Calculated properties

[HSE06 hybrid DFT] trigonal KMgBiI6 (P312), +1.5% equibiaxial strain in (0001), other strain components zero: theoretical bandgap energy = 3.6 eV
[PBEsol+DMFT] tetragonal Rb2MgMnF6 (P4/mmm), (001) plane strained biaxially by +1.5% (remark: not the ground state): theoretical bandgap energy = 6.4 eV
[HSE06+D3] monoclinic C10H22Cl4Se2Sn (C2/c), at 1 gigapascals: theoretical bandgap energy = 4.0 eV
[GGA-PBEsol] monoclinic LiAgHgSiTe4 (Pc): theoretical bandgap energy = 0.5 eV